With LDA, we obtain for polar orthorhombic (Pca21) Hf0.25Zr0.75O2 with Sc on 12.5% of the cation sites and compensating vacancies on 3.12% of the O sites (stress-free, one quasi-random Zr21Hf7Sc4O62 cell, single domain, axis 1 the long one and 3 along the polarization as counted from fluorite) (remark: not checked against measurements; the polar phase is strongly distorted) a piezoelectric constant e31 of 1.68 C/m², a piezoelectric constant e32 of -1.11 C/m², a piezoelectric constant e15 of 0.35 C/m² and a piezoelectric constant e24 of 1.10 C/m².